Computed values

compound	symmetry	method	net magnetization [μ_B/atom]
Sr2CoPdO6	P-1	r2SCAN+U	0.00
CoHfBC	P4/nmm	r²SCAN	0.03